Within PW91, InAg2AuO2 (space group P21/m) (remark: doubtful: it includes the strain energy of another functional's geometry) is found to have an energy of mixing from InAu3O2 and InAg3O2 in the Pmma structure of -24.16 meV/atom.